Computed values

Formula; Space group; System; Method; Remark; Work function Φ [eV]
GaRhSr; P4/nmm, #129; (100) face, thickness t = 8.7 Å; PBEsol; -; 3.13
HfPd4Au4; I4/mmm; (001) surface, 7.8 Å film; PBEsol; -; 4.74
Ga₆YCa₂; P6/mmm, #191; (10-10) face, thickness t = 6.3 Å; HSE06; -; 3.93
BiGa₃; P6₃/mmc, #194; (0001) face, thickness t = 6.9 Å; PBEsol; -; 4.18
YIr2P2; -; (100) film, about 8 Å thick (on the ordered crystal's own axes); r2SCAN; -; 4.21
GaCoRuMn; F-43m, #216; (110) face, thickness t = 8.2 Å; HSE06; -; 4.31
NbSiSb; P4/nmm, #129; (101) face, thickness t = 13.3 Å; HISS; -; 4.85
Zn₂CuMgSe₄; I-42m, #121; (100) face, thickness t = 14.0 Å; r2SCAN; -; 5.39
GaZn₂Hf₂; Cmmm, #65; (110) face, thickness t = 8.0 Å; rev-vdW-DF2; -; 4.03
GaMo₂C; R3m, #160; (11-20) face, thickness t = 6.0 Å; r2SCAN; -; 3.91
NbW2Mo; F-43m; (110) surface, 4.5 Å film; r²SCAN+SOC; -; 4.40
GaFeHf₄; P4/mcc, #124; (101) face, thickness t = 8.3 Å; r2SCAN; -; 3.87
CrCo2Ge; Fm-3m; (110) surface, 4.0 Å film; r2SCAN; doubtful; 4.41
Cu₂PtFe; P4mm, #99; (110) face, thickness t = 9.5 Å; v2-sregTM; -; 4.90
PtRu₂Sc₃; -; slab cut parallel to the (101) plane, slab thickness ca. 12 Å, Miller indices {310} in the underlying cubic lattice, Co substitution at the outermost Ru positions; PBEsol; -; 3.40
AlAuScLi; F-43m, #216; (110) face, thickness t = 6.8 Å; WC; -; 3.13